Calculated properties

KCdAs in P4/nmm was studied in DFT (r2SCAN) (remark: without LO-TO splitting), where its maximum zone-center phonon frequency (no LO-TO splitting) equals 175 1/cm. Within HISS, ScHfMo4 in F-43m is found to have a VRH Poisson's ratio of 0.344, a longitudinal sound speed in the polycrystalline material of 5.566 km/s, a shear sound speed (polycrystalline) of 2.714 km/s and a θD from elastic constants of 347.9 K. Pd5Ni in P4/mmm was studied in MACE-MPA-0 (machine-learned potential), where its formation energy per atom equals 0.00 eV/atom. ScTi2Si2 in P4/mbm was studied in DFT (LDA), where its electronic DOS in a window of about ±0.2 eV centered on the Fermi energy equals 1.000 states/eV per atom. Within SCAN, Ta5ZrCN2 in P3m1 is found to have an atomic volume of 13.7 Å³/atom. Ba3SnS4 in Pmm2 (pressurized to 4 GPa) was studied in DFT (r2SCAN), where its εs equals 16.4. Ca4TaSbN6 in C2 was studied in HSEsol+SOC, where its atomic volume equals 15.3 Å³/atom. Within r²SCAN+D3(BJ), ZrTiSe3S3 in Pm (remark: doubtful) is found to have a CBM effective mass of 0.87 m_0. Within DFT (r2SCAN), SrCdSn in P63mc is found to have an electronic DOS in a window of about ±0.2 eV centered on the Fermi energy of 0.060 states/eV per atom. Within DFT-PBEsol, InMnGaF6 in P312 is found to have a frequency of the lowest Γ-point optical mode (negative values denote imaginary frequencies) of 55.22 1/cm. Na2TlSbSe4 in I-42m was studied in r²SCAN-L (remark: doubtful), where its reciprocal of the direction-averaged inverse hole effective mass equals 1.355 m_0. In7N3Sb4 in R3 was studied in DFT (r2SCAN) (remark: without LO-TO splitting), where its maximum zone-center phonon frequency (no LO-TO splitting) equals 475 1/cm. CdZn3Se3Te in P3m1 was studied in DFT (LDA), where its atomic volume equals 24.0 Å³/atom. Mg2ScWS6 in R3 was studied in PET-OMAD-S (machine-learned potential), where its c44 equals 46.55 GPa, its highest Gamma-point phonon wavenumber of the calculated cell equals 407.3 1/cm, its VRH Poisson's ratio equals 0.304, its longitudinal sound speed in the polycrystalline material equals 5.715 km/s, its shear sound speed (polycrystalline) equals 3.031 km/s and its θD from elastic constants equals 375.5 K. TaCuGaAl in Pmmm was studied in DFT-PBEsol, where its bulk resistivity at room temperature equals 7.9 μΩ cm. Within DFT-PBEsol, Ni4SnSiO8 in F-43m (remark: doubtful) is found to have a reciprocal of the direction-averaged inverse hole effective mass of 1.888 m_0.